Computed values

In<sub>3</sub>Ga<sub>3</sub>Al<sub>4</sub>P<sub>6</sub>As<sub>4</sub> in Cm, no. 8 by GGA-PBEsol => formation energy -0.35 eV/atom
cesium copper hafnium selenide Cs<sub>2</sub>Cu<sub>2</sub>HfSe<sub>4</sub> in C2, no. 5 by MACE-MPA-0+D3(BJ) (machine-learned potential) => formation energy -0.88 eV/atom